Simulation summary

Q: What does r²SCAN+SOC give for VZn$_2$Ga in P4/mmm, tetragonal?
A: The D(E) averaged from about 0.4 eV below to about 0.4 eV above E$_F$ is 0.325 states/eV per atom.